When H diffusion along the coincidence interface of Rh(111) with bcc Ta(110) (coincidence lattice with 6:5 surface cells, θ = 19.5°, ε(Ta) = -0.4%, -2.4%) is calculated with RPBE (remark: the same calculation in r2SCAN missed its lab check; an idealized interface; the defect probably lies lower away from the interface), the relative energy of interstitial H, referenced to the most stable H state there is 0.00 eV. When H diffusion along the coincidence interface between Mo (110) and Ti (0001) (coincidence lattice with 15:14 surface cells, θ = 0.4°, ε(Ti) = 1.4%, -0.6%) is calculated with r²SCAN (remark: this method missed its lab check; an idealized interface; the defect probably lies lower away from the interface; a lower structure of the clean boundary exists), the relative energy of interstitial H, referenced to the most stable H state there is 0.00 eV. When H diffusion along the coincidence interface of Ru(0001) with O-terminated α-quartz SiO2(0001) (matched at 13:4 surface cells, rotated by 13.9°, SiO2 strained by -0.9% and -0.9%) is calculated with RPBE (remark: the same calculation in r2SCAN missed its lab check; an idealized interface; metastable, as the host can rebuild around the defect; some host atoms leave their sites in the lowest form), the relative energy of interstitial H, referenced to the most stable H state there is 0.00 eV.